Calculated properties

crystal, system, theory, remark, result
"H-terminated Si(100)-(2×1), one H per surface dimer atom", "aniline adsorbed, surface cell area 1.18 nm²", HSE06-D3(BJ)//r2SCAN+rVV10, not checked against measurements, molecular adsorption energy (negative if bound) -0.48 eV
the reaction cyclo[C(O)CHCHCHCHCHCHCH]* + O* → cyclo[C(O)CCHCHCHCHCHCH]* + OH* on Cu(111), -, harmonic transition-state theory on rev-vdW-DF2, this method missed its lab check on barriers, "log10 of the forward rate constant in s⁻¹ (200 °C, per site at unit coverages) 2.9; log10 of the forward rate constant in s⁻¹ (300 °C, per site at unit coverages) 4.8; log10 of the forward rate constant in s⁻¹ (400 °C, per site at unit coverages) 6.1; log10 of the backward rate constant in s⁻¹ (300 °C, per site at unit coverages) 6.0"